Simulation summary

| Formula | Space group | Functional | Elastic tensor component C44 [GPa] | Isotropic Poisson ratio (VRH) | Longitudinal sound velocity v_l (polycrystalline) [km/s] | Transverse sound velocity v_t of the polycrystalline aggregate [km/s] | θ_D from the mean sound velocity [K] |
|---|---|---|---|---|---|---|---|
| YGeS | P4/nmm | PET-OMAD-S (machine-learned potential) | 44.34 | 0.234 | 5.383 | 3.172 | 384.5 |